La4PTe2Se [P2/m] | r2SCAN+rVV10 | states at the Fermi level per eV per atom of its element (La 5d) 0.67 | states at the Fermi level per eV per atom of its element (La 4f) 0.12 | states at the Fermi level per eV per atom of its element (P 3p) 0.050 | states at the Fermi level per eV per atom of its element (Te 5s) 0.002 | states at the Fermi level per eV per atom of its element (Te 5p) 0.069 | states at the Fermi level per eV per atom of its element (Se 4p) 0.042
Ca3Pd2Ag3 [P-62m, hexagonal] | r2SCAN | states at the Fermi level per eV per atom of its element (Ca 3d) 0.33 | states at the Fermi level per eV per atom of its element (Pd 4d) 0.13 | states at the Fermi level per eV per atom of its element (Ag 4d) 0.038
Co2MnSi [P4/mmm] | r2SCAN | states at the Fermi level per eV per atom of its element (Co 3d) 0.27 | states at the Fermi level per eV per atom of its element (Mn 3d) 0.34 | states at the Fermi level per eV per atom of its element (Si 3p) 0.10
La2Ni3Ga5 [Ibam, orthorhombic] | r2SCAN | states at the Fermi level per eV per atom of its element (La 5d) 0.56 | states at the Fermi level per eV per atom of its element (La 4f) 0.072 | states at the Fermi level per eV per atom of its element (Ni 3d) 0.50 | states at the Fermi level per eV per atom of its element (Ga 4s) 0.032 | states at the Fermi level per eV per atom of its element (Ga 4p) 0.31